Calculations on an O atom (bonded to 1 In and 2 Ga; 2.83 Å from the defect) at interstitial H (charge -1; as H on metal; nearest metals In at 2.0 Å, In at 2.0 Å, Zn at 2.4 Å, Zn at 2.9 Å and In at 3.1 Å) in a-InGaZnO4 at a low density of 5.53 g/cm³ with DFT (r2SCAN) (remark: not checked against measurements; a learned potential made the glass; usually not the lowest form at this charge; without the cell's charged background, about 0.2 eV higher per unit of positive charge; with the core hole its sign may differ) yield an initial-state O 1s binding-energy shift (relative to its element's mean in the defect-free film) of -0.17 eV and an initial-state O 1s binding-energy shift (relative to the same atom without the defect) of -0.09 eV.